First-principles data

| compound | case | method | remark | result |
|---|---|---|---|---|
| interstitial O in amorphous In-Ga-Zn oxide (In:Ga:Zn = 2:1:2) | at a site where it rests at charge 0 as a peroxide ion, with O bonded to Zn at 1.99 Å, Zn at 2.05 Å, and O bonded to Ga at 2.10 Å, In at 2.24 Å, Zn at 2.25 Å, Fermi level at the conduction band minimum, against ½O2 | HSE06 (relaxed in HSE06) | a learned potential made the glass; not checked against measurements, and a related check on crystals missed; one site in one model | formation energy (charge -2) -0.91 eV |
| homogeneous gas-phase protolytic reaction between TiCl3I and HI producing TiCl2I2 and HCl | - | PBE0-D3(BJ)//ωB97X-D3(BJ) | the same calculation in ωB97M-V missed its lab check on activation energies | activation enthalpy at 298 K (from separated reactants, singlet path) 47.4 kJ/mol |